formula & space group & case & functional & remark & γ_surf [J/m2] \\
\hline
magnesium zirconium selenide MgZrSe2 & P63/mmc & (11-20) surface, 9.3 Å film & SevenNet-l3i5+D3(BJ) (machine-learned potential) & - & 1.10 \\
Mg-La-Cu-Al compound MgLaCu2Al & I-4m2 & (100) surface, 6.2 Å film & PET-OMat-S (machine-learned potential) & - & 1.02 \\
Hf-Zr-Ni compound Hf2ZrNi & P4/mmm & (110) surface, 8.9 Å film & HSE12 & doubtful: it includes the strain energy of another functional's geometry & 1.64 \\
Zr-Pt-Pd-Al compound Zr3PtPd2Al3 & P-62m & (10-10) surface, 17.9 Å film & WC & doubtful: it includes the strain energy of another functional's geometry & 2.15 \\
YCo2Ge2 & P4/nmm & (100) surface, 4.0 Å film & HSE & doubtful: it includes the strain energy of another functional's geometry & 1.64 \\
(100) orthorhombic gadolinium nickelate surface & - & 5.5 Å film & HSE & doubtful: it includes the strain energy of another functional's geometry & 1.07 \\
Cs2TlRuF6 & Fm-3m & (110) surface, 9.8 Å film & PET-OMat-S (machine-learned potential) & - & 0.22 \\
ZnBi2F8 & C2/m & (010) surface, 11.0 Å film & r2SCAN+D3(BJ) & - & 0.53 \\
hafnium tantalum vanadium carbide HfTaVC2 & R3m & (11-20) surface, 9.3 Å film & GGA-PBEsol & - & 3.33 \\
Sr-Ca compound Sr5Ca2 & C2/c & (001) surface, 10.6 Å film & r²SCAN & doubtful: it includes the strain energy of another functional's geometry & 0.50 \\
Pt4Cu & I4/m & (101) surface, 9.8 Å film & MACE-MPA-0 (machine-learned potential) & - & 2.01 \\
Ti2In5 & P4/mbm & (100) surface, 9.9 Å film & HSEsol & doubtful: it includes the strain energy of another functional's geometry & 1.32 \\
Pd-Cu compound Pd2Cu7 & P-31m & (11-20) surface, 4.5 Å film & MEAM (force field) & - & 1.40 \\
Ba-Pd-Ga compound BaPd2Ga & Pmmn & (100) surface, 8.7 Å film & optPBE-vdW & doubtful: it includes the strain energy of another functional's geometry & 0.86 \\
W-Ag compound W5Ag2 & C2/m & (100) surface, 9.2 Å film & EAM (force field) & - & 0.93 \\
Co2B & I4/mcm & (100) surface, 4.9 Å film & r²SCAN & doubtful: it includes the strain energy of another functional's geometry & 3.41 \\